Calculated properties

Task: estimate the r2SCAN ΔSCF on r2SCAN+rVV10 geometries result for a B atom (bonded to 3 Cl, and to O of the surface) of intact adsorbed BCl3 on (101)-oriented α-cristobalite SiO2 with a single-silanol surface concentration of 4.9 × 10¹⁴ cm⁻² (surface coverage 0.61 nm⁻²) (remark: its lab check passed, but had no case like this).
Answer: B 1s binding energy (referenced to the vacuum level of the adsorbate-free surface, calibrated to one measured line) 198.94 eV